- glassy Ga<sub>2</sub>O<sub>3</sub>, Ga atom (neighbours O at 1.88, 1.88, 1.91, 2.02 and 2.12 Å; nearest metal Ga at 2.98 Å; 2.51 Å from the defect) at interstitial H (charge 0; as H on metal; nearest metals Ga at 1.8 Å, Ga at 2.5 Å, Ga at 2.5 Å, Ga at 2.8 Å and Ga at 3.0 Å): DFT (r2SCAN) (remark: a learned potential made the glass; this method's Ga and In couplings were 30 to 70% too small in two measured radicals; the isotropic part lacks core polarization; this form is never the stable one in HSE06) a<sub>iso</sub> for ⁶⁹Ga -34.9 MHz, ⁶⁹Ga principal hyperfine coupling (smallest in magnitude) -33.8 MHz, intermediate-magnitude principal value of the ⁶⁹Ga hyperfine tensor -35.0 MHz, largest-magnitude principal component of the gallium-69 hyperfine interaction -35.8 MHz
- amorphous InGaZnO4 of low density (5.24 g/cm³), Ga atom (neighbours O at 1.85, 1.86, 1.86 and 1.94 Å; nearest metal Ga at 3.03 Å; 6.12 Å from the defect) at an O vacancy holding one H (charge 0; as H on metal; the missing O was bonded to 2 Ga and 1 Zn; nearest metals Ga at 1.7 Å, Ga at 1.8 Å, Zn at 3.1 Å, Zn at 3.4 Å and In at 3.8 Å): DFT (r2SCAN) (remark: not checked against measurements; a learned potential made the glass; this method's Ga and In couplings were 30 to 70% too small in two measured radicals; the isotropic part lacks core polarization; this form is never the stable one in HSE06) a<sub>iso</sub> for ⁶⁹Ga 41.5 MHz, ⁶⁹Ga principal hyperfine coupling (smallest in magnitude) 39.4 MHz, intermediate-magnitude principal value of the ⁶⁹Ga hyperfine tensor 39.5 MHz, largest-magnitude principal component of the gallium-69 hyperfine interaction 45.7 MHz
- amorphous oxide of Ga and Zn in the atomic ratio 2:1, Ga atom (neighbours O at 1.81, 1.83, 1.86 and 1.96 Å; nearest metal Zn at 2.74 Å; 4.65 Å from the defect) at an O vacancy (charge +1; the missing O was bonded to 3 Ga; nearest metals Ga at 1.8 Å, Ga at 1.9 Å, Ga at 2.7 Å, Ga at 3.4 Å and Zn at 3.4 Å): LAK on r2SCAN geometries (remark: not checked against measurements; a learned potential made the glass; the isotropic part lacks core polarization; this form is never the stable one in HSE06) a<sub>iso</sub> for ⁶⁹Ga 103 MHz, ⁶⁹Ga principal hyperfine coupling (smallest in magnitude) 99.0 MHz, intermediate-magnitude principal value of the ⁶⁹Ga hyperfine tensor 100 MHz, largest-magnitude principal component of the gallium-69 hyperfine interaction 110 MHz